Compound & Space group & Case & Theory & Remark & Result \\
\hline
W$_2$Mo$_3$S$_2$Se$_8$ & - & vanadium incorporated on the molybdenum sublattice (site 3 of 3) in a sheet, 1 out of 6 & HSE06 hybrid DFT & doubtful & net spin moment of the cell 1 μB \\
Y3AuAl3Si2 & P31m & neutral Au-on-Y antisite, 54-atom cell, from the pure elements & r²SCAN+SOC & doubtful: it includes the strain energy of another functional's geometry & formation energy 2.24 eV \\
monoclinic Li$_3$Ba$_2$TaN$_4$ & C2/c & (001) slab, 19.2 Å thick film & r2SCAN meta-GGA & - & electron affinity 1.07 eV \\
Au2AgZn & - & (110) film, about 10 Å thick, with Cu for the outermost Ag & HSE06 hybrid DFT & doubtful & density of states within about 0.2 eV of the Fermi level 0.185 states/eV per atom \\
CaNiSb2 & P4/nmm & (100) surface, 6.5 Å film & mBEEF & doubtful: it includes the strain energy of another functional's geometry & surface energy 0.79 J/m2 \\
Ruddlesden-Popper barium orthostannate & - & $\mathrm{Nb_{Sn}}$ center, 1 out of 5 & r2SCAN meta-GGA & - & theoretical widest gap near the Fermi level 3.384 eV; theoretical gap between filled and empty levels 0.339 eV \\
Ta3W2Mo & Pm & - & HSE06 hybrid DFT & - & density of states within about 0.4 eV of the Fermi level 0.637 states/eV per atom \\
cubic TaCoCuAl & F$\bar{4}$3m & $\mathrm{Mn_{Co}}$ center, 1 out of 8 & PET-OMat-S (machine-learned potential) & - & substitution energy 0.42 eV \\
Rh2CuAl & Fm-3m & (110) surface, 4.2 Å film & DFT (PBEsol) & - & work function 4.95 eV \\
Bi2In2Sb2Te9 & C2/m & sheet, 1 layer & rVV10 & - & cleavage energy 0.44 J/m2 \\
tetragonal Li$_2$AuSn$_2$ & I4$_1$/amd & (001) slab, 19.6 Å thick film & r2SCAN meta-GGA & doubtful & density of states within about 0.2 eV of the Fermi level 0.352 states/eV per atom \\
trigonal La$_9$Al$_3$N$_2$ & P$\bar{3}$m1 & $\mathrm{Ga_{Al}}$ center (site 2 of 2), 1 out of 6 & DFT (PBEsol) & - & density of states within about 0.4 eV of the Fermi level 0.899 states/eV per atom \\
cubic LiZrPtGa & F$\bar{4}$3m & (110) slab, 8.9 Å thick film & WC & doubtful: it includes the strain energy of another functional's geometry & surface energy 1.75 J/m2 \\
orthorhombic Pb$_3$CdSeTe$_3$ & Pmmm & neutral $\mathrm{V_{Pb}}$ center (site 2 of 2), 32 atoms per supercell & r2SCAN meta-GGA & doubtful: the moment doesn't fit the electron count, so bands are partly filled on this k-mesh & net spin moment of the cell 1.241 μB; largest spin moment on one atom 0.133 μB \\
triclinic Rh$_9$BiP$_5$ & P1 & two dopants in close proximity & DFT (PBEsol) & - & shortest distance between the two Bi atoms 3.220 Å \\
rhombohedral Ti$_5$V$_2$C$_3$ & R$\bar{3}$m & $\mathrm{B_{C}}$ center (site 1 of 2), 1 out of 12 & HISS & doubtful: the cells may differ in a second way, such as a distortion that only some of them made, so their differences needn't come from the stated change & density of states within about 0.4 eV of the Fermi level 0.462 states/eV per atom \\